First-principles data

Iron in an interstitial position (Fe_i) in α-Al2O3 (R-3c) (total magnetization (μB): 2 for q = +2, 3 for q = +1, metastable minimum for q = +2) was studied in HSE06 hybrid DFT (remark: a lower electronic state was found), where its transition level above valence band (+2/+1) equals 4.06 eV and its transition level below conduction band (+2/+1) equals 4.05 eV.

A fluorine–silicon defect pair (F_i–Si_Ga) in wurtzite GaN (P63mc) (charge 0, Cs symmetry, atom: the defect's Si, with 1 F and 4 N as neighbours) was studied in r2SCAN meta-GGA (remark: further local modes may be missing), where its single-atom (Einstein) wavenumber (stiffest axis, with all other atoms held) equals 506 cm-1, its single-atom (Einstein) wavenumber (middle axis, with all other atoms held) equals 496 cm-1 and its single-atom (Einstein) wavenumber (softest axis, with all other atoms held) equals 488 cm-1.

Within RPBE, F diffusion within the Σ5 symmetric tilt grain boundary with (310) boundary plane and [001] tilt axis in fcc Ir (remark: the same calculation in r2SCAN missed its lab check) is found to have an activation energy including any defect formation (along [001]) of 2.29 eV, an activation energy including any defect formation (along [1-30]) of 1.47 eV, an activation energy in the easiest direction minus the bulk's of -1.33 eV and an activation energy in the easiest direction minus the bulk's, plus the segregation energy of -2.99 eV.

A lanthanum–carbon defect pair (La_Hf–C_O) in monoclinic HfO2 (charge 0, spin 1/2, on the O site with 4 Hf at a mean 2.20 Å, about C1 symmetry, nucleus: O with 3 Hf at 2.02 to 2.14 Å, 4.49 Å from the atom with the most spin) was studied in r2SCAN on HSE06 geometries (remark: in a test radical the isotropic part was over 25% off the all-electron value), where its isotropic ¹⁷O hyperfine coupling a equals -12.5 MHz and its axial ¹⁷O hyperfine coupling b (A∥ = a + 2b) equals -2.73 MHz.

Substitutional Ir on the Al site at the 1/2⟨110⟩ 60° dislocation in Al (Fm-3m) (Burgers vector b = 1/2⟨110⟩, ξ = ⟨110⟩, glide on (111), linear defect density of 1 per 8.5 Å) was studied in DFT (PBEsol) (remark: the same calculation in r2SCAN missed its lab check), where its binding energy to the dislocation (positive if they attract) equals 0.31 eV.

the third transition state in the aqueous cleavage of the Si-N bond of Si(NHSiH3)2(NH2)-NH2 (a cluster model of silicon nitride) by HO2⁻ (keeping its O-O bond) (3 further explicit waters, etchant at 1 mol/L, associative path; at this point: Si-N breaks) was studied in B3LYP-D4/C-PCM, where its Si-N distance (bond to the leaving group) equals 2.494 Å and its magnitude of the imaginary frequency equals 128 cm-1.

An Al atom (in C4H10AlO; bonded to O and C, and to 2 O of the surface) of the adsorbed product of the step AlMe2(OiPr) → AlMe(OiPr)* + Me* on bare wurtzite ZnO(10-10) (coverage 0.75 per nm²) was studied in HSE06 ΔSCF on r2SCAN+rVV10 geometries (remark: its lab check passed, but had no case like this; its calibration, in a metal, may not carry over; the product may have lower forms), where its core-level Al 2p3/2 binding energy (from the vacuum level of the adsorbate-free surface, calibrated to one measured line) equals 78.85 eV.

gaseous TaF2Cl2 (name: dichlorodifluorotantalum) was studied in binary-encounter-Bethe (BEB) theory on G0W0 levels//ωB97X-D3(BJ) (remark: not checked against measurements), where its peak total electron-impact ionization cross section equals 13.1 Å² and its electron energy at the peak of the ionization cross section equals 81 eV.